gas-phase ion-pair formation e⁻ + Sn(hmds)(OH) → Sn(OH)⁺ + hmds⁻ + e⁻, hmds: bis(trimethylsilyl)amido
functional: B2GP-PLYP-D3(BJ)//ωB97X-D3(BJ)
remark: not checked against measurements
thermochemical threshold E_th(0 K): 7.75 eV

reactant complex of the gas-phase protolysis Ni(tmeda)Cl2 + HN(CH3)2 → Ni(N(CH3)2)(tmeda)Cl + HCl, triplet; tmeda: tetramethylethylenediamine
functional: ωB97X-V
r(H–Cl) for the bond made in the reaction: 2.54 Å
MBO(H–Cl) for the bond formed during the reaction: 0.05

GaN (gallium nitride), B_Ga–Mg_Ga center, charge 0, spin 1/2, about C1 symmetry, nucleus: N with 4 Ga at 1.94 to 1.96 Å, 2.97 Å from the atom with the most spin
functional: r2SCAN on HSE06 geometries
quadrupolar coupling constant C_Q for nitrogen-14: 0.20 MHz
net unpaired spin inside the atomic Voronoi polyhedron: 0.050 electrons

tetragonal BaTiO3 (P4mm), Si on O's site, on the 1b site with 2 Ti neighbours at a mean 2.05 Å, with the pure elements as reservoirs
functional: rev-vdW-DF2 with HSE06 band edges
remark: the perfect host is probably unstable at 0 K; a lower state may be missing; an unsure finite-size correction; not checked against measurements
defect formation energy at mid-gap: 2.08 eV
energetically most favorable charge state, Fermi level halfway between VBM and CBM: 6 e